| formula | system | theory | remark | shortest bond length W-W [Å] | longest bond length W-W [Å] | bond length W-O (to the adsorbate) [Å] |
|---|---|---|---|---|---|---|
| bare W(110) surface | surface W atom (bonded to 10 W, and to O of the adsorbate; 0.1 Å above the adsorbate-free surface's top heavy atom) beside intact adsorbed MeSO3H, surface concentration Γ = 0.88 nm⁻² | r2SCAN+rVV10 | at best metastable, as a reacted form is lower | 2.76 | 3.20 | 2.15 |